Computed values

crystal	space group	functional	perceptual lightness L*	CIE 1976 a* coordinate	CIELAB yellow-blue coordinate b*	C*ab
N2PdRhSr2	Pmmm	r²SCAN	62	14	-2	14
MnSb2Sc6	P-62m	r²SCAN	71	2	8	9
CuPd2Sn	P4/mmm	r²SCAN	81	0.00	5	5
LaCuAuSn2	P4/nmm	r²SCAN	80	1	1	1
AgCu3In	C2/m	r²SCAN	87	5	8	9
HfLaN2	R-3m	r²SCAN	48	24	3	24
InIr8La3	R3m	r²SCAN	83	2	4	5
Al2GaMg5	Cmcm	r²SCAN	95	0.00	0.00	0.00
CuGa3Y3	C2/m	r²SCAN	74	2	9	9
C2RhTa4	Cmcm	r²SCAN	78	1	5	5
LaRh	Pnma	r²SCAN	80	3	1	3
AuNbRhTi	P4mm	r²SCAN	81	1	5	5